Simulation summary

* near-interface O vacancy in SiO2/4H-SiC(1-100), 4.6 Å into the amorphous SiO2 from interface 2, at a site bonded to 2 Si: TASK (remark: one site in one model; not converged with the cell's size; the same calculation in HSE06 missed its lab check) thermodynamic transition level ε(+2/+1) relative to the 4H-SiC valence band maximum 0.92 eV
* interstitial O near the interface of amorphous Al2O3 on amorphous InGa3Zn2O8, 2.9 Å into the amorphous Al2O3 from interface 2, bonded to 2 O at charge +2, bonded to 3 Al at charge -2: TASK (remark: one site in one model; one charge is only metastable; the glass itself may hold the carrier; the same calculation in HSE06 missed its lab check) Fermi level above the amorphous InGa3Zn2O8 VBM at which charge states +2 and +1 have equal formation energy -0.87 eV
* 2H-WS2 (P63/mmc) with V on 4.17% of the W sites (7.7×10²⁰ cm⁻³), bulk layered crystal, periodic array of neutral dopants, at the undoped r2SCAN+rVV10 lattice: r2SCAN+rVV10 (remark: not checked against measurements) average linear lattice expansion if the cell were free to relax -0.219 %, relative change in lattice parameter c on relaxing the cell -0.879 %, strain ⊥ c expected on cell optimisation 0.110 %, doping-induced linear strain coefficient β (ε = βN) -2.86 Å³, theoretical shift in band-gap energy when only the dopants' lattice strain is included -0.047 eV
* W [#229], in tension along [211], other stresses relaxed: r2SCAN true stress at 15% tensile strain 32.0 GPa, true stress at 16.2% tensile strain 32.1 GPa, true stress at 17.5% tensile strain 32.0 GPa, true stress at 18.8% tensile strain 31.1 GPa, true stress at 20% tensile strain 27.5 GPa
* gaseous SbO2Cl, name: chlorodioxoantimony: ωB97X-D3(BJ) zero-point energy 0.171 eV
* dissociation of adsorbed CHCO into adsorbed CHC and O on Mo(321): rev-vdW-DF2 (remark: not checked against measurements) ΔE_rxn (species adsorbed separately) -1.64 eV
* Al(CH3)* on Ni(111), 0.85 nm² cell: r2SCAN+rVV10//rev-vdW-DF2 (remark: not checked against measurements; at best metastable in rev-vdW-DF2; lies above a mixture of thinner and denser layers in rev-vdW-DF2) average formation energy per adsorbate with respect to solid Al, CH4 gas and H2 gas, 11.8 adsorbates/nm² -0.07 eV
* hydroxylated monoclinic ZrO2(-111), with 4.5 bridging OH per nm², etch step *Zr + *OH + HF(g) + NH3(g) → *Zr-F + H2O(g) + NH3(g) (HF turning OH into H2O, with NH3 as the proton's relay), 1.33 nm² cell: rev-vdW-DF2//r2SCAN+rVV10 (remark: not checked against measurements) co-adsorption energy of both molecules before reaction (negative if bound) -1.79 eV, ΔE_r from isolated reactants to desorbed products -0.51 eV, ΔE_rxn (separated reactants → adsorbed products, before desorption) -2.19 eV, desorption energy of the two gaseous products together 1.68 eV
* polar Pca2₁ phase of ZrO2 with 18.8 cat.% Yb and compensating vacancies on 4.69% of O sites, stress-free, one quasi-random Zr26Yb6O61 cell, single domain, axis 1 the long one and 3 along the polarization as counted from fluorite: r2SCAN+rVV10 (remark: not checked against measurements; the polar phase is strongly distorted) piezoelectric strain constant d31 2.6 pm/V, piezoelectric strain constant d32 -2.8 pm/V, piezoelectric strain constant d15 3.3 pm/V, piezoelectric strain constant d24 8.2 pm/V
* AlN (wurtzite, compensated vacancies, cation sites 4.17% vacant, N sites 4.17% vacant), stress-free, Al46N46 cell, lowest unconstrained path found for polarization reversal in 48 formula units: PBEsol (remark: not checked against measurements) switching barrier E_b 52.0 meV per formula unit
* gas-phase reaction ScCl2(OtBu) → ScCl2 + OtBu: a collision-limit estimate on r2SCAN-D4//PBE0-D3(BJ) (remark: not checked against measurements) maximum possible log10 k∞ at 200 °C, k∞ in s⁻¹ -35.0, maximum possible log10 k∞ at 300 °C, k∞ in s⁻¹ -25.7, maximum possible log10 k∞ at 400 °C, k∞ in s⁻¹ -19.1
* gaseous HfCl3(O2CH), name: trichloro(formato)hafnium: binary-encounter-Bethe (BEB) theory on Hartree-Fock orbitals with an ωB97M-V threshold (remark: not checked against measurements; Hartree-Fock's electronic state may differ from DFT's) total electron ionization cross section at 100 eV 15.8 Å², total electron ionization cross section at 200 eV 12.9 Å², total electron ionization cross section at 500 eV 7.69 Å², total electron ionization cross section at 1000 eV 4.70 Å²
* Li5Ni3N3 [P-62m], averaged over orientations, single crystal with fully diffuse surfaces: PBEsol + a Boltzmann size-effect model (remark: not checked against measurements; its bulk resistivity comes from a calculation that missed its lab check) 295 K resistivity of a square nanowire, 5 nm × 5 nm cross-section 430 μΩ·cm, 295 K resistivity of a square nanowire, 10 nm × 10 nm cross-section 229 μΩ·cm, 295 K resistivity of a square nanowire, 20 nm × 20 nm cross-section 128 μΩ·cm, 295 K resistivity of a square nanowire, 50 nm × 50 nm cross-section 69.0 μΩ·cm
* (001) germanium with a nitrided GeO2 dielectric, mean line of the regular Ge atoms inside the Ge in a stack: HSE06 ΔSCF (remark: one small model of the interface) difference of the Ge 2p binding energy from that of gaseous GeH4 (the solid's counted from the valence band maximum of Ge, and the gas's from the vacuum level) -7.54 eV
* product complex of the gas-phase oxygen transfer RuOF4 + CO → RuF4 + CO2, singlet: ωB97X-D3(BJ) Ru-O bond length (bond that breaks during the reaction) 2.30 Å, Mayer bond order (MBO) of the Ru–O bond cleaved during the reaction 0.20, C-O bond distance (bond that forms during the reaction) 1.17 Å, Mayer bond order of the C–O bond formed in the reaction 1.78
* TiN [Fm-3m], (100) surface, unreconstructed: PBEsol (remark: not checked against measurements) work function Φ 2.99 eV [observed: TiN (Fm-3m): work function 4.7 eV]
* non-crystalline In–Ga–Zn oxide with [In]:[Ga]:[Zn] = 3:2:1, In atom (bonded to 5 O; 3.48 Å from the defect) at an O vacancy (charge 0; the missing O was bonded to 2 In and 2 Ga; nearest metals In at 2.1 Å, In at 2.1 Å, Ga at 2.1 Å, Ga at 2.4 Å and In at 3.5 Å): LAK on r2SCAN geometries (remark: such values missed their lab check, which had only other elements; a learned potential made the glass) C_Q (e²qQ/h) of ¹¹⁵In -95 MHz
* (-111)-oriented monoclinic HfO2 after surface hydroxylation (2.3 × 10¹⁴ terminal and 2.3 × 10¹⁴ bridging OH groups/cm²), Hf atom (in C3H9HfNO; bonded to N and O, and to 3 O of the surface) of the adsorbed product of the step (O)2Hf(NEtMe)2* + H2O → (O)2Hf(NEtMe)(OH)* + HNEtMe (earlier: Hf(NEtMe)4 binds at O-H and loses NEtMe as HNEtMe, then the grafted group loses NEtMe as HNEtMe to another O-H), coverage 0.76 per nm²: r2SCAN on r2SCAN+rVV10 geometries (remark: the product may have lower forms) ground-state q_Bader(Hf) 2.48 e, Bader charge on core-ionised Hf, counting the hole's positive charge 2.57 e, adsorbate Bader electron gain in the core-hole state (overstates charge transfer) 0.51
* gaseous PH2I, name: iodophosphine: ωB97X-D3(BJ) center-to-ligand P-H separation 1.414 Å, P-I internuclear distance 2.425 Å, θ_H-P-H 93 °, θ(H–P–I) 96 °
* clean (010)-oriented NiSi surface (Pnma convention, b shorter than a and c), surface Si atom (bonded to H, 4 Ni and Si; 0.1 Å above the adsorbate-free surface's top heavy atom; one of 2 alike) beside reacted Si2H6 (split into H4Si2 (on Ni) and 2 × H (on Si)), coverage 0.89 per nm²: RPBE ΔSCF on r2SCAN+rVV10 geometries (remark: its lab check passed, but had no case like this; the thin slab distorts; the surface is metastable, as it has a lower form; other products may be lower) Si 2p3/2 core-level binding energy relative to E_F (calibrated against one experimental peak) 99.29 eV, ΔBE(Si 2p3/2) vs. the substrate peak -0.39 eV
* gaseous InCl2(NiPr2), name: dichloro(diisopropylamido)indium: ωB97M-V//ωB97X-D3(BJ) (remark: not checked against measurements) vertical ionization energy 8.21 eV, adiabatic ionization energy (AIE) 7.59 eV, electron affinity at the fixed neutral geometry 0.18 eV, EA_ad 1.74 eV, anion vertical electron detachment energy (VEDE) 2.71 eV
* interstitial O in amorphous Ga-Zn oxide (Ga:Zn = 1:1), at a site where it rests at charge 0 as a peroxide ion, with O bonded to Ga at 1.88 Å, Zn at 1.99 Å, and O bonded to Zn at 1.98 Å, Zn at 1.98 Å: r2SCAN (remark: a learned potential made the glass; not checked against measurements, and a related check on crystals missed; the RPA puts such levels lower in energy; one site in one model) transition level ε(2-/0) measured down from the CBM 0.78 eV
* single gas-phase pair of neutral N and Tl atoms, lowest electronic state found, relative to the separate atoms: scalar-relativistic Hartree-Fock (remark: not checked against measurements; lacks spin-orbit coupling, which matters here) interaction energy ΔE_int at 0.8 Å 175.3 eV, interaction energy ΔE_int at 0.9 Å 108.7 eV, interaction energy ΔE_int at 1 Å 68.65 eV, interaction energy ΔE_int at 1.1 Å 43.86 eV, interaction energy ΔE_int at 1.2 Å 28.29 eV, interaction energy ΔE_int at 1.3 Å 18.51 eV
* a C vacancy in a stack of monoclinic HfO2(001) between TaC(001) electrodes, 4.4 Å inside the electrode from interface 1, at a site bonded to 6 Ta, 7.5×10¹³ per cm²: HSE06 (remark: one site in one model; only its sign was checked against measurements) change in n-type Schottky barrier height, ΔSBH_n (positive with rising EWF) -0.02 eV
* non-crystalline InGaZnO4, Ga atom (bonded to 4 O; 2.98 Å from the defect) at an O vacancy holding one H (charge -1; as H on metal; the missing O was bonded to 1 In, 1 Ga and 1 Zn; nearest metals Zn at 2.0 Å, In at 2.1 Å, Ga at 2.2 Å, Ga at 2.6 Å and Ga at 2.9 Å): LAK on r2SCAN geometries (remark: such values missed their lab check; a learned potential made the glass; it may ionize in a larger cell; metals trap two of the electrons, and in HSE06 such forms are almost never as stable as charge +1) nuclear quadrupole coupling constant C_Q of ⁷¹Ga 12.5 MHz
* N1 Ta1 [#187], cleavage along the (11-20) plane, WC-type structure, cut between atomic planes 1.47 Å apart, with Ta and N outermost on both sides: r2SCAN (remark: r2SCAN probably overstates the clean faces' magnetism) maximum local magnetic moment at a rigid opening of 1.4 Å 0.20 Bohr magnetons, maximum local magnetic moment at a rigid opening of 1.9 Å 0.58 Bohr magnetons, maximum local magnetic moment at a rigid opening of 2.6 Å 0.61 Bohr magnetons, maximum local magnetic moment at a rigid opening of 3.6 Å 0.63 Bohr magnetons, largest magnetic moment on any atom after complete rigid separation 0.66 Bohr magnetons
* aqueous conversion of [AgCl(H2O)2] (distorted T-shaped, singlet) to [AgCl(H2O)] (linear, singlet), balanced by liquid water: PBE0-D3(BJ)/SMD//B3LYP-D4 with no outer waters (remark: not checked against measurements) Gibbs energy change under standard-state conditions at 25 °C -5.6 kJ mol⁻¹
* Mo2 N1 [#141], Al on the Mo site (Al_Mo): PBEsol on r2SCAN geometries (remark: not checked against measurements; the host's order may not be its lowest; the perfect host can distort, which makes this less sure; may not be converged with the cell's size) dissolution energy of Al with elemental bulk Al and Mo as reference states -0.45 eV
* TS structure for the gas-phase reaction between HfI4 and SiH(OSiH3)3 forming Hf(Si(OSiH3)3)I3 with loss of HI, singlet path; second reactant: a molecular model of a hydride; surface modeled: silica: ωB97X-D3(BJ) (remark: another of the model's groups binds in the highest saddle, which may lie too low) absolute frequency of the imaginary mode 448 cm^-1, additional inter-reactant Hf–O bond distance 2.24 Å, Mayer bond order of the extra hafnium–oxygen bond connecting the two reactant fragments 0.37, q_Hirshfeld (first reactant fragment) 0.07 e
* orthorhombic (Pca2_1) ZrO2(001) ferroelectric capacitor with Re(0001) electrodes at zero bias, 8 cation planes thick, hcp Re strained to fit the film, abrupt single-domain model, polarization counted from cubic fluorite: PBEsol on r2SCAN+rVV10 geometries (remark: the same calculation in r2SCAN+rVV10 missed its lab check; the electrode is strained by up to 6.0%; includes any change in the interface's bonding) electron barrier change ΔΦ_n upon polarization switching (away from the electrode minus toward it) -0.53 eV
* Cl2 on 1 ML fcc-site H preadsorbed on Ru(0001), coverage 0.99 per nm², reacted: split into 2 × Cl (on Ru), 1 Cl-Cl bond opened: vdW-DF2 (remark: not checked against measurements; other products may be lower) reactive adsorption energy relative to the gas-phase molecule (negative = exothermic) -1.65 eV
* wurtzite-type GaN with gadolinium substituted on 16.7% of the cation sites, (0001) film at +3% biaxial strain, one quasi-random Ga40Gd8N48 cell: r2SCAN+rVV10 Ga effective coordination number 3.9, average first-shell bond length of Ga 1.985 Å, Gd effective coordination number 4.1, average first-shell bond length of Gd 2.280 Å, N effective coordination number 3.7, average first-shell bond length of N 2.005 Å